Simulation summary

Compound & Space group & Case & Functional & Computed smallest direct gap [eV] & Median energy of the optical transitions [eV] \\
\hline
monoclinic SrBiO$_3$ & P2$_1$/c & -1.5% biaxial strain in the (010) plane & DFT-HSE06 & 2.022 & 5.746 \\
rhombohedral Y$_6$WO$_{12}$ & R$\bar{3}$ & at 8 GPa & DD-RSH-CAM & 5.498 & 11.76 \\